First-principles data

Calculations on a germanium atom occupying an arsenic lattice site (Ge_As) in Al1 As1 in I-4m2 (-1% (001) epitaxial strain, dopant fraction 1/27) with DFT-PBEsol (remark: doubtful) yield a substitution energy of 1.88 eV.
Calculations on an antimony atom occupying a germanium lattice site (Sb_Ge) in Ge1 Hf1 O4 in Cmmm ((010) biaxial strain ε_∥ = -0.8% (ordered-cell indexing), 1 of 4 sublattice sites) with DFT-PBEsol (remark: doubtful) yield a substitution energy of 2.02 eV.
Calculations on a bromine atom occupying a tellurium lattice site (Br_Te) in Ga1 In3 Se3 Te1 in P3m1 (on 1 of 4 sublattice sites) with revPBE+D3(BJ) (remark: doubtful: it includes the strain energy of another functional's geometry) yield a substitution energy of -0.39 eV.
With DFT-PBEsol, we obtain for S substituting for F (next to 1 Ba, 2 F and 2 Sr) in BaSrF2I2 in P21/m (1 in 8) a substitution energy of 5.18 eV.
With SevenNet-0 (machine-learned potential), we obtain for a bismuth atom occupying a titanium lattice site (Bi_Ti) in Ba2 O6 Ru1 Ti1 in P4/mmm (on 1 of 4 sublattice sites) a substitution energy of 7.02 eV.
Calculations on Te substituting for As in Al2PAs in P3m1 (1 in 9) with MACE-MPA-0 (machine-learned potential) yield a substitution energy of 0.15 eV.
Calculations on a selenium atom occupying an antimony lattice site (Se_Sb) in Al4 As1 P2 Sb1 in R3m (on 1 of 4 sublattice sites) with PET-OMat-S (machine-learned potential) yield a substitution energy of -1.26 eV.
With PET-OMat-S (machine-learned potential), we obtain for a tantalum atom occupying a niobium lattice site (Ta_Nb) in C1 Hf1 N1 Nb1 in R3m (on 1 of 7 sublattice sites) a substitution energy of -0.20 eV.
With MACE-MPA-0 (machine-learned potential), we obtain for a lead atom occupying a tin lattice site (Pb_Sn) (6-fold site) in Sn7 Zr10 in P-31m (on 1 of 14 sublattice sites) a substitution energy of 0.98 eV.
Calculations on a titanium atom occupying a niobium lattice site (Ti_Nb) in Nb1 Pt2 Si3 in Pmc2_1 (on 1 of 4 sublattice sites) with optB88-vdW (remark: doubtful: it includes the strain energy of another functional's geometry) yield a substitution energy of 0.05 eV.
Calculations on a molybdenum atom occupying a tantalum lattice site (Mo_Ta) in Al2 Ta1 Ti1 in Pmmm (on 1 of 8 sublattice sites) with DFT-r2SCAN (remark: doubtful: it includes the strain energy of another functional's geometry) yield a substitution energy of 0.16 eV.
Calculations on an aluminum atom occupying a germanium lattice site (Al_Ge) in Ag1 F6 Ge1 K1 in F-43m (on 1 of 4 sublattice sites) with PET-OMat-S (machine-learned potential) yield a substitution energy of -2.94 eV.
With DFT-PBE, we obtain for a silicon atom occupying a nitrogen lattice site (Si_N) in Ca2 H1 N1 in P-3m1 (on 1 of 9 sublattice sites) a substitution energy of 4.38 eV.
With rev-vdW-DF2, we obtain for an arsenic atom occupying a tellurium lattice site (As_Te) (next to 3 W) in Nb1 Se3 Te1 W1 in Pm (on 1 of 4 sublattice sites) (remark: doubtful: it includes the strain energy of another functional's geometry) a substitution energy of 0.79 eV.
Calculations on substitutional lithium (Li_Nb) in body-centered cubic Nb (on 1 of 32 sublattice sites) with DFT (LDA) yield a substitution energy of 1.33 eV.
Calculations on a bismuth atom occupying a zirconium lattice site (Bi_Zr) in ordered Zr0.5Ti0.5Se2 in P2/m (+2.4% (100) epitaxial strain, dopant fraction 1/4) with optB88-vdW yield a substitution energy of 4.18 eV.
With DFT-PBE, we obtain for a bismuth atom occupying a germanium lattice site (Bi_Ge) (next to 2 Ge, 2 Ni and 4 Pd) in Ge1 Ni1 Pd1 Si1 in Pm (on 1 of 8 sublattice sites) (remark: doubtful: it includes the strain energy of another functional's geometry) a substitution energy of 1.46 eV.
With DFT-PBE, we obtain for a palladium atom occupying a nickel lattice site (Pd_Ni) in L10 CuNi (on 1 of 16 sublattice sites) (remark: doubtful: it includes the strain energy of another functional's geometry) a substitution energy of -0.15 eV.
With PBE+D3(BJ), we obtain for a gallium atom occupying a tungsten lattice site (Ga_W) in Nb1 Se4 W1 in P-6m2 (on 1 of 4 sublattice sites) a substitution energy of 3.31 eV.
Calculations on a phosphorus atom occupying a selenium lattice site (P_Se) (site 1 of 2) in α-AuSe in C2/m (on 1 of 12 sublattice sites) with rVV10 yield a substitution energy of 0.66 eV.
With r2SCAN+SOC, we obtain for W substituting for Re in cubic ReO3 in Pm-3m (1 in 8) (remark: doubtful: it includes the strain energy of another functional's geometry) a substitution energy of -2.17 eV.
Calculations on an oxygen atom occupying a nitrogen lattice site (O_N) in wurtzite InN in P6_3mc (on 1 of 18 sublattice sites) with DFT-PBEsol yield a substitution energy of -2.44 eV.
Calculations on Al substituting for Sn (next to 4 Ge) in Sn3CGe2 in P3m1 (1 in 12) with DFT-r2SCAN (remark: doubtful: it includes the strain energy of another functional's geometry) yield a substitution energy of -0.46 eV.
With DFT-PBE, we obtain for a manganese atom occupying a titanium lattice site (Mn_Ti) in Mo1 N4 Nb2 Ti1 in P-3m1 (on 1 of 4 sublattice sites) (remark: doubtful) a substitution energy of 2.03 eV.
Calculations on a cadmium atom occupying an indium lattice site (Cd_In) in ordered In0.5Ga0.5Te in R-3m (on 1 of 7 sublattice sites) with DFT-PBEsol yield a substitution energy of -0.03 eV.
With optB88-vdW, we obtain for an arsenic atom occupying a sulfur lattice site (As_S) in Pt1 S1 Se5 Sn2 in P3m1 (on 1 of 4 sublattice sites) a substitution energy of 0.55 eV.
With DFT-PBEsol, we obtain for a lead atom occupying an indium lattice site (Pb_In) in As1 Ga1 In1 P1 in P3m1 (on 1 of 9 sublattice sites) (remark: doubtful) a substitution energy of 1.31 eV.
Calculations on Br substituting for Te (site 2 of 2) in Cd5S2SeTe2 in Cm (1 in 6) with PET-OMat-S (machine-learned potential) yield a substitution energy of -0.39 eV.
Calculations on an indium atom occupying a silicon lattice site (In_Si) in Ge5 Si1 in Cm (biaxially strained by +1.5% in the (11-20) plane ({110} in cubic notation), substituted fraction 1/4) with DFT-PBEsol (remark: doubtful: it includes the strain energy of another functional's geometry) yield a substitution energy of 0.46 eV.
Calculations on C substituting for N (next to 2 Si) in Hf3Si3N8 in R3 (1 in 16) with DFT-PBEsol (remark: doubtful: it includes the strain energy of another functional's geometry) yield a substitution energy of 3.71 eV.
With MACE-MPA-0 (machine-learned potential), we obtain for a tantalum atom occupying a niobium lattice site (Ta_Nb) in C1 Nb1 W1 in P4/nmm (on 1 of 8 sublattice sites) a substitution energy of -0.18 eV.
Calculations on a cadmium atom occupying a lithium lattice site (Cd_Li) in Li1 P1 Si1 Zr1 in P4/nmm (on 1 of 8 sublattice sites) with PET-MAD-S 1.6 (machine-learned potential) yield a substitution energy of 1.46 eV.